crystal  symmetry  theory  result
KCaScBr6  P-31c  r2SCAN+rVV10  electrons per atom (filled shells, K 3p) 6.0; band centre from the valence band top (filled shells, K 3p) -11.63 eV; electrons per atom (filled shells, Sc 3d) 1.5; electrons per atom (filled shells, Br 4p) 5.6; band centre from the valence band top (filled shells, Br 4p) -1.13 eV
Zr3B4  Immm  r2SCAN meta-GGA  mean interband ε2 from 800 to 2500 nm 22